Calculated properties

Compound  Space group  Case  Functional  Remark  Result
CsYCdCl6  P312  -  DFT-r2SCAN  -  bulk modulus 15 GPa
V₃Cr₄Si  Pmmm, orthorhombic  -  DFT-r2SCAN  -  density of states within about 0.2 eV of the Fermi level 0.924 states/eV per atom
Ca₆SbP₅  P31m, trigonal  -  PET-OMat-S (machine-learned potential)  -  formation energy -1.0 eV per atom
RhCo2Ni2Al5  P4/mmm  -  DFT-PBEsol  -  volume 12 Å³ per atom
Cs₂Zn₂BiP  P-6m2, hexagonal  -  DFT-r2SCAN  -  reflectance at 589 nm 30.08 %; refractive index at 589 nm 3.111; extinction coefficient at 589 nm 0.948; refractive index at 193 nm 1.225; extinction coefficient at 193 nm 1.593
TaSn₂S₂Se₄  Cm, monoclinic  -  PET-OMat-S (machine-learned potential)  doubtful: it includes the strain energy of another functional's geometry  formation energy -0.5 eV per atom
V₂Co  I4/mcm, tetragonal  -  PET-OMat-S (machine-learned potential)  -  lowest optical phonon at the zone centre (negative if imaginary) 159.3 cm⁻¹
Fe₃CoPtNi₇  Pmmm, orthorhombic  biaxially strained by +0.5% in the (001) plane  DFT-HSE06  -  density of states within about 0.4 eV of the Fermi level 0.198 states/eV per atom; spin polarisation near the Fermi level -3.40 %; largest spin moment on one atom 3.527 μB; energy relative to the unstrained cell 0.412 meV/atom; mean in-plane stress, positive in tension 1.075 GPa
Cu₉Ni₂Au  P4/mmm, tetragonal  -  DFT (LDA)  -  density of states within about 0.4 eV of the Fermi level 0.498 states/eV per atom
TiGe  P213  -  DFT-r2SCAN  -  volume 16 Å³ per atom
Ca2VO4  I-42d  spins alternating (001) planes  DFT-PBEsol  -  onset of strong absorption (10 per μm) 4.007 eV; reflectance at 589 nm 12.17 %; refractive index at 589 nm 2.071; extinction coefficient at 589 nm 0.024; refractive index at 193 nm 1.993; extinction coefficient at 193 nm 1.068
Ba₂CuAgSb₂  P-6m2, hexagonal  +1% uniaxial deformation along [11-20]  B3PW91  -  calculated smallest direct gap 1.314 eV
PtIn₃  I4/mmm, tetragonal  -  HSE12  -  density of states within about 0.2 eV of the Fermi level 0.338 states/eV per atom; mean Fermi velocity 12.11 10⁵ m/s
Sc₆IrCo₅  Cmmm, orthorhombic  +3% uniaxial deformation along [001]  DFT-r2SCAN  -  density of states within about 0.4 eV of the Fermi level 0.511 states/eV per atom; spin polarisation near the Fermi level -16.33 %; largest spin moment on one atom 1.191 μB
Pb₅SnZnTe₇  R3m, rhombohedral  -  OFR2  -  calculated smallest direct gap 0.718 eV
CH₃N₃O₂Se  P-1, triclinic  at 6 GPa  HSE06+D3(BJ)  -  calculated band gap 4.8 eV